[r2SCAN on r2SCAN+rVV10 geometries] clean (111) surface of iridium, surface Ir atom (bonded to H and 9 Ir; level with the adsorbate-free surface's top heavy atom) beside the adsorbed product of the step Me* → CH2* + H* (earlier: Me is adsorbed alone), coverage 0.98 × 10¹⁴ cm⁻² (remark: the product may have lower forms): ground-state partial charge on Ir from Bader analysis = -0.05 e, q_Bader(Ir) with the core hole (hole charge included) = -0.21 e
[r2SCAN+rVV10] one Ir atom on suspended graphene with a V2 defect whose 4 dangling-bond atoms are exchanged alternately for N and O, at the site where it adsorbs: electrons lost by Ir according to Bader charge analysis = 0.77 e, Hirshfeld spin population of Ir, N↑ − N↓ = 0.00 μ_B, total spin magnetic moment = 0 μ_B, shortest Ir-N distance = 1.93 angstrom, shortest Ir-O distance = 1.97 angstrom